{"formula": "O on N's site in a stack of monoclinic HfO2(010) between TiN(001) electrodes with 7.5 more O per nm²", "case": "interface 1, first electrode layer from the oxide, 5 titanium neighbours, N = 9.4×10¹³ cm⁻²", "xc": "HSE06", "remark": "one site in one model; not checked against measurements", "E_form (EF = electrode Fermi level, μ referenced to molecular O2 and N2) [eV]": -2.76}
{"formula": "interstitial O in an amorphous Al2O3 stack with Mo(110) electrodes on both sides and 6.2 extra O per nm²", "case": "interface 1, 3.5 Å from the electrode's outermost plane, within the amorphous Al2O3, 8.9×10¹³ per cm²", "xc": "HSE06", "remark": "one site in one model; the defect moves or rebonds away from this site; only one void was searched; not checked against measurements", "E_form (EF = electrode Fermi level, μ referenced to molecular O2) [eV]": -4.48}